| Compound | Symmetry | Method | Calculated E_gap [eV] |
|---|---|---|---|
| Na2ZnSiO4 | Pna21 | HSE06 | 5.07 |
| Cs3KSe4 | Immm | HSE06 | 1.73 |
| triclinic C20H18I4N4O2 | P-1 | r²SCAN+rVV10 | 0.42 |
| orthorhombic NaLiCaCl4 | Imma | HSE06 | 6.90 |